r2SCAN+U predicts that CaNiP2O7 (P-1) has a volumetric mass density of 3.64 g/cc and a formation energy ΔEcp relative to the most competing phases of 5 meV per atom.